Simulation summary

- Ti6Ga2C (P-3m1): r²SCAN rigidity modulus 74 GPa, Young's modulus 187 GPa
- Ga2Ni4Ca (P42/mnm): r²SCAN rigidity modulus 52 GPa, Young's modulus 137 GPa
- CaYAlO4 (R3m): r²SCAN rigidity modulus 31 GPa, Young's modulus 88 GPa
- CoMg7Li8Rb8O16 (Cm): r²SCAN rigidity modulus 30 GPa, Young's modulus 76 GPa
- V2O5H3 (Cm): r2SCAN+D4 rigidity modulus 56 GPa, Young's modulus 141 GPa
- Al12Pt7Y2 (P-6): r²SCAN rigidity modulus 56 GPa, Young's modulus 147 GPa
- Cu7Pu2 (R-3m): r²SCAN rigidity modulus 36 GPa, Young's modulus 96 GPa
- RbCrV2O7 (P2/c): r2SCAN+rVV10 rigidity modulus 49 GPa, Young's modulus 120 GPa
- HfSr7N6 (Pbcn): r²SCAN rigidity modulus 30 GPa, Young's modulus 76 GPa
- Th5FeSe4 (C2/m): r²SCAN rigidity modulus 39 GPa, Young's modulus 103 GPa
- Mn2LaBa3O8 (Amm2): r²SCAN rigidity modulus 58 GPa, Young's modulus 150 GPa
- Al7Cu5Hf (Imm2): r²SCAN rigidity modulus 82 GPa, Young's modulus 204 GPa
- AgIn8 (I4/mmm): PBEsol rigidity modulus 8 GPa, Young's modulus 24 GPa
- Li2TeCl6 (P-31m): r2SCAN+rVV10 rigidity modulus 10 GPa, Young's modulus 25 GPa
- Zr3MgN4 (I4/mmm): PBEsol rigidity modulus 173 GPa, Young's modulus 420 GPa
- SmVO3 (Pnma): r2SCAN+U+rVV10 rigidity modulus 87 GPa, Young's modulus 229 GPa
- Ni6MoHf (Pmm2): r²SCAN rigidity modulus 80 GPa, Young's modulus 214 GPa
- In2Cu2Te3S (C2): r²SCAN rigidity modulus 23 GPa, Young's modulus 60 GPa
- TaTiKO5 (Pnma): r²SCAN rigidity modulus 41 GPa, Young's modulus 105 GPa
- MgNi2Sn (Fm-3m): r²SCAN rigidity modulus 55 GPa, Young's modulus 145 GPa
- AgSbTe (C2/m): r²SCAN rigidity modulus 13 GPa, Young's modulus 34 GPa
- RhFe3 (Fm-3m): r²SCAN rigidity modulus 87 GPa, Young's modulus 229 GPa
- AlPt4Pd3 (I4/mmm): r2SCAN+rVV10 rigidity modulus 71 GPa, Young's modulus 194 GPa
- TlHgAsS3 (Cmce): r2SCAN+rVV10 rigidity modulus 12 GPa, Young's modulus 31 GPa
- TaGdNaKO5 (P4/nmm): r²SCAN rigidity modulus 43 GPa, Young's modulus 110 GPa
- NbTi2Ge2 (P4/mbm): r²SCAN rigidity modulus 93 GPa, Young's modulus 232 GPa
- Ti3ZrPb4O12 (I4mm): r²SCAN rigidity modulus 43 GPa, Young's modulus 110 GPa
- WMn3O6 (R-3): r2SCAN+U rigidity modulus 49 GPa, Young's modulus 133 GPa
- CaNi(SO4)2 (C2/m): r2SCAN+U rigidity modulus 42 GPa, Young's modulus 105 GPa
- TcTi (Pm-3m): r²SCAN rigidity modulus 73 GPa, Young's modulus 196 GPa
- Mg2Ni3O8 (C2/m): r2SCAN+U rigidity modulus 63 GPa, Young's modulus 168 GPa
- InCu5Sc12 (Immm): r²SCAN rigidity modulus 37 GPa, Young's modulus 96 GPa